Computed values

* clean (10-10)-oriented GaN surface, reaction NH3(g) → NH2* + H* (dissociative adsorption; NH2 goes to the Ga atom and H to the N atom) at two bonded surface atoms (bare Ga and bare N), 1.32 nm² cell: r2SCAN+rVV10 (remark: a state may be no true minimum) N-Ga bond length of the newly formed bond in the product 1.86 Å, H-N bond length of the newly formed bond in the product 1.02 Å